{"formula": "clean (100)-oriented TiN surface", "case": "reaction [C4H10N]* + Ru(tmm)(CO)3 → [C4H10N]Ru(tmm)(CO)2* + CO (Ru(tmm)(CO)3 = tricarbonyl(trimethylenemethane)ruthenium) at a full inhibitor layer of butylamine (bound by BuNH2 → C4H10N* + ½ H2; 5.6 per nm²), less one molecule per cell,, 1.78 nm² periodic slab model", "xc": "r²SCAN+rVV10", "remark": "a spectator ligand has slipped on or left its metal; an unconfirmed saddle", "reacting Ru-N distance at the transition state [Å]": 2.23, "reacting Ru-C distance at the transition state [Å]": 2.85}